First-principles data

compound; symmetry; case; functional; calculated electronic band gap [eV]
trigonal Al2BP3; P3m1, #156; at 4.5 GPa; AM05; 0.71
monoclinic TiMo2Zr6N3; C2/m, #12; -; DFT (LDA); 0.00
monoclinic Ca2HfZrSbP3; Pm, #6; -; r2SCAN+rVV10; 0.00
cubic Mg3ZnO4; Pm-3m, #221; uniaxial strain ε = -4.5% along [111]; QSGW; 6.38